According to r2SCAN, a 2D form of Hf$_{4}$S$_{4}$TeSe$_{3}$ (remark: doubtful: it includes the strain energy of another functional's geometry) has a mixing energy relative to isostructural HfSTe and HfSSe sheets of -1.085 meV/atom.